Computed values

According to r²SCAN, O vacancy with added F near the amorphous La₂O₃/amorphous SiO₂ interface (0.3 Å into the amorphous SiO2 from interface 1) (remark: one site in one model; shallow levels aren't counted; includes a wider rearrangement of the stack; its depth differs with its charge) has a stable charge state at the VBM of amorphous La₂O₃ of 1 e and a thermodynamically stable charge state for EF at the a-La₂O₃ CBM of -1 e.